Calculated properties

r2SCAN predicts that neutral N in an interstitial position (Nᵢ) in Ba1 Ga4 Pd2 Pt1 (R3̄m) (32-atom cell, chemical potentials of the pure elements) has a defect formation energy of 0.9 eV.

PBEsol gives a neutral Zn vacancy (VZn) in O1 Ti3 Zn1 (Cmcm) (30-atom cell, chemical potentials of the pure elements) a defect formation energy of 2.3 eV.

PET-MAD-S 1.6 (machine-learned potential) gives a neutral Cu-on-Rh antisite (8-fold site) in Rh3CuAl2 (P4/mmm) (24-atom cell, from the pure elements) a defect formation energy of 0.6 eV.

PBEsol gives neutral O in an interstitial position (Oᵢ) in La2 Mg1 Y1 (I4̄m2) (36-atom cell, chemical potentials of the pure elements) a defect formation energy of -5.3 eV.

HSE06 predicts that a neutral Pt-on-Se antisite (site 7 of 9) in Pt5Se9Te (P1) (30-atom cell, from the pure elements) (remark: doubtful: it includes the strain energy of another functional's geometry) has a defect formation energy of 1.0 eV.

LDA predicts that neutral Al on the Zr site (AlZr) (site 1 of 2) in Al2 N8 Zn3 Zr3 (Cm) (32-atom cell, chemical potentials of the pure elements) (remark: doubtful: it includes the strain energy of another functional's geometry) has a defect formation energy of 2.2 eV.

r²SCAN+D3(BJ) predicts that a neutral At vacancy (2-fold site) in HfAt4 (P-1) (30-atom cell, Hf-rich) has a defect formation energy of 1.7 eV.

mBEEF predicts that a neutral Se vacancy (VSe) (next to 2 As) in As2 Ba1 Se6 Te2 (P1̄) (33-atom cell, chemical potentials of the pure elements) (remark: doubtful: it includes the strain energy of another functional's geometry) has a defect formation energy of 0.8 eV.

HSE06 predicts that a neutral S vacancy in LiAg2SbS4 (I-4) (32-atom cell, from the pure elements) (remark: doubtful: it includes the strain energy of another functional's geometry) has a defect formation energy of 0.6 eV.

r²SCAN+rVV10 gives neutral B in an interstitial position (Bᵢ) in C1 N1 Si1 Ti3 (P3̄m1) (48-atom cell, chemical potentials of the pure elements) (remark: doubtful) a defect formation energy of 0.9 eV.

OFR2 gives a neutral Ru vacancy (VRu) in P2 Ru2 Sc1 (I4/mmm) (25-atom cell, chemical potentials of the pure elements) (remark: doubtful: it includes the strain energy of another functional's geometry) a defect formation energy of 1.4 eV.

PBEsol gives a neutral Mo-on-W antisite in WMo3N2 (P-4m2) (24-atom cell, from the pure elements) (remark: doubtful: the cell isn't fully relaxed) a defect formation energy of -0.3 eV.